Task: estimate the r²SCAN result for Ni substituting for Pd (14-fold site) in Pd3B (Pnma) (1 in 24).
Answer: electronic density of states near the Fermi level (within about 0.4 eV) 0.376 states/eV per atom

Task: estimate the vdW-DF3-opt1 result for the neutral Cu vacancy (16-fold site) in Sc-Cu compound ScCu5 (F-43m) (48-atom cell) (remark: doubtful: a label or description may not fit the structure that was computed).
Answer: electronic density of states near the Fermi level (within about 0.4 eV) 0.516 states/eV per atom

Q: What does HSE06 give for the Nb-Au compound Nb5Au (P-1)?
A: The electronic density of states near the Fermi level (within about 0.4 eV) is 0.715 states/eV per atom.

Q: What does r2SCAN-L give for the neutral Nb vacancy in Nb-Au-Zn compound NbAu2Zn3 (P4/mmm) (24-atom cell)?
A: The electronic density of states near the Fermi level (within about 0.4 eV) is 0.465 states/eV per atom.